* *CHCHCCHO → *CHCHCCO + *H over Rh(100): rev-vdW-DF2 (remark: this method missed its lab check) reaction barrier measured from the adsorbed reactant 0.76 eV
* CH<sub>3</sub>CH<sub>2</sub>I* dissociation to C<sub>2</sub>H<sub>5</sub>* + I* on I/Ru(0001) with an initial coverage of 4.9 I atoms/nm², cell cross-section 1.02 nm^2: rev-vdW-DF2 (remark: this method missed its lab check on clean surfaces' barriers; further bonds break past the saddle) reaction barrier measured from the adsorbed reactant 0.25 eV, activation energy of the reverse reaction from the separately adsorbed products 0.87 eV, change in transition-state energy from the clean surface, with both energies relative to the gas 0.86 eV